First-principles data

Q: What does r2SCAN+rVV10 give for CdMgAsCl [I2_12_12_1]?
A: The net magnetic moment μ is 0.00 μ_B/atom.

Q: What does r2SCAN+rVV10 give for the B2S3(0 1 0) surface [Cm]?
A: The E_surf is 0.32 J m⁻².

Q: What does r2SCAN+rVV10 give for GdAgHg4Cd6Te6Se6 [P1]?
A: The density ρ is 6.52 g/cm3, the decomposition energy ΔEd (compound minus competing phases) is 112 meV atom⁻¹ and the cohesive energy of the solid is 2.58 eV/atom.

Task: estimate the r²SCAN result for SnPtPa [F-43m].
Answer: modulus of rigidity 46 GPa and E 121 GPa

Q: What does r²SCAN give for the AlB2-type YB2(21-31) surface?
A: The work function Φ is 2.92 eV.

Task: estimate the r²SCAN result for Sn3Al2Ti8N4 [Pm].
Answer: modulus of rigidity 99 GPa and E 245 GPa

Q: What does r2SCAN+rVV10 give for Y18CsN18 [P4/mmm]?
A: The modulus of rigidity is 39 GPa and the E is 97 GPa.

Q: What does r²SCAN give for the (131) surface of TbCoGe2 [Cmcm] (no spin)?
A: The work function Φ is 4.14 eV.

Task: estimate the r²SCAN result for GaCuNi2 [I4/mmm].
Answer: bulk modulus B 190 GPa

Task: estimate the r2SCAN+rVV10 result for the W2ZnLa5SrO13Cl5(1 -1 0) surface [P-1].
Answer: E_surf 0.73 J m⁻²

Task: estimate the HSE06 result for Be6BN4 [R3m].
Answer: theoretical minimum direct band gap 1.99 eV

Q: What does the study of doping limits (r2SCAN+rVV10, against HSE06's band edges) give for CdLi3NaGe2TeSe6 [Cc]?
A: The VBM-referenced Fermi energy at the hole-doping limit is 1.05 eV, the n-type doping limit (E_CBM − EF) is 1.21 eV and the lesser of the p-type doping limit above EV and the n-type doping limit below EC is 1.05 eV.